{"formula": "Ag_n (n = 6) on O-precovered W(110) (½ ML O in threefold hollows, 2×1 periodicity)", "case": "lowest-energy flat-lying configuration", "xc": "r2SCAN+rVV10", "remark": "the flat form isn't level", "shortest Ag-Ag distance within the cluster [Å]": 2.74, "shortest distance to a surface O atom [Å]": 2.53, "net Bader charge on the cluster [e]": -0.14, "net Hirshfeld spin moment on the cluster [μB]": 0.0, "adhesion energy against the free cluster frozen in this shape (positive if bound) [eV]": 8.44}